We ran a collision-limit estimate on PBE0-D3(BJ) on the gas-phase reaction Fe(dmp)2 → Fe(dmp) + dmp (dmp: 3-dimethylaminopropyl) (remark: not checked against measurements; a ground state's spin is unsure) and found that its log10 k∞ (s⁻¹), upper bound, 200 °C is -14.0, its log10 k∞ (s⁻¹), upper bound, 300 °C is -7.8 and its log10 k∞ (s⁻¹), upper bound, 400 °C is -3.5.
When ZrO₂:Lu (12.5 cat%) in the monoclinic P21/c phase with compensating V_O on 3.12% of sites (zero external stress, random alloy modelled by one Zr₂₈Lu₄O₆₂ SQS) is calculated with HSE06 hybrid DFT (remark: not checked against measurements), the shortest pseudocubic lattice parameter is 5.188 angstrom, the intermediate pseudocubic lattice parameter is 5.219 angstrom and the largest of the three pseudocubic cell lengths is 5.332 angstrom.